Calculated properties

interstitial O near the interface of amorphous SiO2 on amorphous InGaZnO4 (model 2), 1.9 Å into the amorphous SiO2 from interface 2, bonded to 1 O at charge +1, bonded to 1 In + 1 Si at charge -2 by HISS (remark: one site in one model; the same calculation in HSE06 missed its lab check) => ε(+1/0) − E_VBM, a-InGaZnO4 2.00 eV